Computed values

* Ca5 In1 Si2 (#69), V_Ca⁰ (7-fold site), 32-atom host supercell: r2SCAN (remark: doubtful: the average over energy may be far from the value at the Fermi level itself, and can even change the other way) density of states within about 0.4 eV of the Fermi level 0.625 states/eV per atom
* Mg1 Sn2 Y1 (#139): r2SCAN+rVV10 density of states within about 0.4 eV of the Fermi level 0.446 states/eV per atom
* As1 Cu5 Pt6 (#71): BEEF-vdW density of states within about 0.4 eV of the Fermi level 0.452 states/eV per atom
* LuCuAl (P31m), neutral Al-on-Cu antisite (6-fold site), 27-atom cell: AM05 density of states within about 0.4 eV of the Fermi level 0.437 states/eV per atom
* Sn1 Te4 Y5 (#87), Sn_i⁰, 30-atom host supercell: WC density of states within about 0.4 eV of the Fermi level 0.411 states/eV per atom
* Ba4AgZn3 (Pmm2): r2SCAN+SOC density of states within about 0.4 eV of the Fermi level 0.917 states/eV per atom
* S2 Ta3 (#139), O_i⁰, 25-atom host supercell: r2SCAN+D3(BJ) density of states within about 0.4 eV of the Fermi level 0.524 states/eV per atom
* Ag5 Sn1 (#155), Cu_Ag (next to 10 Ag and 2 Sn), site fraction 1/20: r2SCAN density of states within about 0.4 eV of the Fermi level 0.271 states/eV per atom
* As1 Bi1 Zr2 (#194), Cd_Bi, site fraction 1/8: r2SCAN density of states within about 0.4 eV of the Fermi level 0.441 states/eV per atom
* As1 Ga2 In2 N3 (#156): HSEsol density of states within about 0.4 eV of the Fermi level 0.053 states/eV per atom
* Co3 Pt13 (#38), V_Pt⁰ (site 2 of 7), 32-atom host supercell: r2SCAN density of states within about 0.4 eV of the Fermi level 0.992 states/eV per atom, spin polarisation near the Fermi level -28.98 %, net spin moment of the cell 21.53 μB, largest spin moment on one atom 2.368 μB
* Ag1 Ga2 Se4 (#111), O_i⁰, 28-atom host supercell: PBEsol density of states within about 0.4 eV of the Fermi level 0.293 states/eV per atom
* 1T-NbS2 (P-3m1): r2SCAN-L density of states within about 0.4 eV of the Fermi level 0.546 states/eV per atom
* In4NPAs2 (P-42m), Ge substituting for As, 1 in 8: HSE06 density of states within about 0.4 eV of the Fermi level 0.112 states/eV per atom
* Al7 Ni1 Ru6 (#148), Hg_Al (next to 2 Ni and 6 Ru), site fraction 1/14: HSE06 density of states within about 0.4 eV of the Fermi level 0.378 states/eV per atom
* La3 Sc1 Te6 Y2 (#2): HSE12s density of states within about 0.4 eV of the Fermi level 0.521 states/eV per atom
* Au4 Ba3 La1 (#123): vdW-DF density of states within about 0.4 eV of the Fermi level 0.749 states/eV per atom
* As3 Sc5 (#193), As_i⁰, 32-atom host supercell: r2SCAN density of states within about 0.4 eV of the Fermi level 0.705 states/eV per atom
* C2 Hf1 Ta3 (#194), O_i⁰, 48-atom host supercell: PBEsol density of states within about 0.4 eV of the Fermi level 0.541 states/eV per atom
* C5 Mo2 Si2 Ta1 (#156): PBEsol density of states within about 0.4 eV of the Fermi level 0.496 states/eV per atom
* Nb5 Se4 (#87), Bi_Nb (7-fold site), site fraction 1/15: optB86b-vdW density of states within about 0.4 eV of the Fermi level 0.572 states/eV per atom
* Ca5 Mg1 (#187), V_Ca⁰ (site 2 of 3), 24-atom host supercell: PBEsol density of states within about 0.4 eV of the Fermi level 1.209 states/eV per atom
* Sb4 Se1 Te5 (#44), Te_Sb⁰ (site 4 of 4), 30-atom host supercell: r2SCAN (remark: doubtful: the cells may differ in a second way, such as a distortion that only some of them made, so their differences needn't come from the stated change) density of states within about 0.4 eV of the Fermi level 0.495 states/eV per atom
* Ir2 Pd1 Y3 (#12), Ni_Pd, site fraction 1/4: HSE06 density of states within about 0.4 eV of the Fermi level 0.353 states/eV per atom
* Hf1 N1 Sc1 Zr2 (#10), Ti_Zr, site fraction 1/12: HSE06 density of states within about 0.4 eV of the Fermi level 0.689 states/eV per atom
* Al5 Rh2 (#194), Mg_Rh (12-fold site), site fraction 1/8: vdW-DF2 density of states within about 0.4 eV of the Fermi level 0.261 states/eV per atom
* Sb3 Si1 Ti2 (#115): rMS-RPBEl density of states within about 0.4 eV of the Fermi level 0.396 states/eV per atom
* Ag5 Cu1 Sr6 Zn6 (#189): HSE12s density of states within about 0.4 eV of the Fermi level 0.560 states/eV per atom
* Ge1 In1 Ni1 (#216), Ni_Ge⁰, 24-atom host supercell: r2SCAN+rVV10 density of states within about 0.4 eV of the Fermi level 0.471 states/eV per atom
* Ge4 Nb1 Ta1 (#12): r2SCAN+SOC density of states within about 0.4 eV of the Fermi level 0.281 states/eV per atom
* Sn1 Te8 Ti1 Zr2 (#10), As_Te (next to 1 Sn, 1 Ti and 1 Zr), site fraction 1/16: HSE12s density of states within about 0.4 eV of the Fermi level 0.348 states/eV per atom
* C6 Ge3 Si5 (#8), Si_Ge⁰ (next to 2 C), 42-atom host supercell: GFN1-xTB (tight binding) density of states within about 0.4 eV of the Fermi level 0.082 states/eV per atom